DFT results

LaSc2In3Te6 in Cm; HSE06 hybrid DFT; formation energy: -1.06 eV/atom
WMoGeSi3 in Cm; DFT (PBEsol); lowest optical phonon at the zone centre (negative if imaginary): 151.8 cm⁻¹; electron-phonon coupling constant λ: 0.096; electrons' mean free path at 300 K: 35.62 nm
Zn2Sn2AsBi2Sb in P1; HSE06 hybrid DFT; energy of mixing from Zn2Sn2AsSb3 and Zn2Sn2AsBi3 in the C2 structure: -0.313 meV/atom
In5GaP2Sb4 in Cm; PET-MAD-S 1.6 (machine-learned potential); formation energy: -0.24 eV/atom
Zn3TeS2 in I212121; DFT (PBEsol) (remark: without LO-TO splitting); highest zone-center phonon: 324 cm-1
Sr2CaO3 in P-3m1, under biaxial strain of +1% in the (0001) plane, other dimensions fixed; r2SCAN meta-GGA; lowest optical phonon at the zone centre (negative if imaginary): 97.82 cm⁻¹
AsSBr in P63mc; r²SCAN+D3(BJ) (remark: without LO-TO splitting); highest zone-center phonon: 333 cm-1
ZnSiN2 in R-3m, +2.4% uniaxial strain along [0001]; DFT (PBEsol) (remark: doubtful); lattice thermal conductivity along the c axis at 300 K: 3.192 W/(m K)
PbCl4 in C2/c; PBEsol+D3(BJ); lowest optical phonon at the zone centre (negative if imaginary): 31.61 cm⁻¹
Rb3AgI4 in Cmmm, on the lattice of Rb3InI4; r2SCAN meta-GGA; lowest optical phonon at the zone centre (negative if imaginary): -35.67 cm⁻¹; mean electronic relative permittivity: 2.926; long-wavelength refractive index (mean over directions): 1.710
Hf2NbAl in P4/mmm; DFT (PBEsol); lowest optical phonon at the zone centre (negative if imaginary): 127.4 cm⁻¹
ZnRhCuSi in F-43m; DFT-LDA; calculated band gap: 0.00 eV